DFT results

- α-Bi2O3, (010) surface, d_slab = 4.0 Å: PBEsol average nearest-neighbor distance ⟨d_NN⟩ 2.104 angstrom, z_max − z_min of the slab's atomic positions 2.882 angstrom, smallest interatomic separation 2.061 angstrom